Calculated properties

gaseous CrCpF⁻, sextet, anion of: (cyclopentadienyl)fluorochromium / ωB97X-D3(BJ) / shortest distance from the central chromium atom to a ligand carbon atom: 2.387 Å / maximum Cr–C distance (central atom to ligand): 2.727 Å / Cr–F distance: 1.920 Å / angle at Cr between the Cp ring center and F: 144 degrees